{"compound": "hydroxylated α-cristobalite SiO2(101) (4.9 OH/nm², single silanols)", "system": "etch step (*O)3SiCl + H2O(g) → (*O)2SiCl(OH) + *OH (H2O breaking the Si-O back bond), computational cell spanning 1.63 nm² in the surface plane", "method": "r2SCAN+rVV10", "remark": "this method missed its lab check on barriers; a higher saddle may lie on the way", "activation barrier relative to the adsorbed reactants [eV]": 1.78}